{"formula": "Al2(CN2)3(11-20) surface", "sg": "R-3c", "xc": "r2SCAN", "surface energy [J/m2]": 0.7}